formula, space group, functional, result, experimental value
Y₅Ga₃, "P6₃/mcm, #193", r²SCAN, magnetic moment 0.1 μB/atom, -
BaIn₄Sn, "P6/mmm, #191", r²SCAN, cell volume per atom 30 Å³/atom, -
BaSiS₃, "Pnma, #62", r2SCAN+rVV10, magnetic moment 0.0 μB/atom, -
Tl₂PbO₂, "R3̄m, #166", optB86b-vdW, magnetic moment 0.0 μB/atom, -
ZrNbO₂Cl₄, "P1̄, #2", HSE, computed bandgap energy 2.6 eV, -
Tl2TiO3, Pnma, r2SCAN+rVV10, G-modulus 15.8 GPa; Young's modulus 41.5 GPa, -
ZnBeTe₂, "I4̄2d, #122", HSE, magnetic moment 0.0 μB/atom, -
Cs₂LiBiBr₆, "Fm3̄m, #225", HSE, computed bandgap energy 3.7 eV, -
K2SeO3, P-3, r²SCAN, calculated density 3.01 g/cm³; energy relative to competing phases -87 meV atom⁻¹; cohesive energy 3.73 eV atom⁻¹, K2SeO3 (phase not stated): density 2.851 g/cm³
IBr, "Cmcm, #63", r2SCAN+D4, "m*_DOS,e 2.75 m0; smallest splitting between the lowest and next conduction bands near the conduction band minimum 0.06 eV; smallest principal value of the conduction-band effective mass tensor 0.97 m0; maximum directional electron effective mass 4.99 m0; splitting between the lowest and next conduction bands at the conduction band minimum 1.15 eV; hole density-of-states effective mass 3.62 m0", -
Na₂BeSiO₄, "I4̄, #82", r²SCAN, static k value 8, -
Na₄Mg₅Se₅Cl₄, "I4/mmm, #139", r²SCAN, cell volume per atom 21 Å³/atom, -
BaZnBO₃, "R3̄m, #166", HSE06+D3, computed direct gap E_g^dir 3.75 eV; calculated density 4.64 g/cm³; energy relative to competing phases 95 meV atom⁻¹, -
HgF, I4/mmm, HSE, computed direct gap E_g^dir 3.57 eV, -
SrTaO₃F, "Cmc2₁, #36", "at 0 K, r2SCAN", maximum clamped Pockels coefficient r^S 13.17 pm/V; clamped n³r along the optimal direction 91.3 pm/V; maximum clamped n³r/ε (ε along the applied field) 5.40 pm/V, -
NaLaO2, R-3m, r²SCAN, cell volume per atom 16 Å³/atom, -
LiAu₂Ga, "P4/mmm, #123", r²SCAN, formation energy per atom -0.3 eV atom⁻¹, -
GaAlAs2, P-4m2, r2SCAN+rVV10, cell volume per atom 23 Å³/atom, -
LiRaBr3, Pm-3m, HSE, computed bandgap energy 4.7 eV, -
RbCdSb, "P6₃/mmc, #194", r2SCAN+rVV10, formation energy per atom -0.5 eV atom⁻¹, -
L10 MnIr, "P4/mmm, #123", r²SCAN, magnetic moment 0.0 μB/atom, -
matlockite (PbClF), "P4/nmm, #129", GGA-PBEsol, magnetic moment 0.0 μB/atom, -
KCaSb, "P4/nmm, #129", r2SCAN+rVV10, calculated density 2.90 g/cm³; energy relative to competing phases 12 meV atom⁻¹; cohesive energy 2.95 eV atom⁻¹, -
BaCu₂Ge₂, "I4/mmm, #139", GGA-PBE, cell volume per atom 21 Å³/atom, -